First-principles data

gas-phase ligand exchange Ni(dmap)2 + Si2H6 → NiH(dmap) + CH3N(CH3)CH2CH(CH3)OSiH2SiH3, dmap: 1-dimethylamino-2-propoxide by ωB97X-D3(BJ) -> Ni-O distance (reacting bond in the first reactant) 1.84 Å, Ni-O Mayer bond order (reacting bond in the first reactant) 1.19, Hirshfeld charge on the Ni in the first reactant 0.17 e, Si-H distance (reacting bond in the second reactant) 1.49 Å, Si-H Mayer bond order (reacting bond in the second reactant) 0.95, Hirshfeld charge on the Si at the reaction site in the second reactant 0.2 e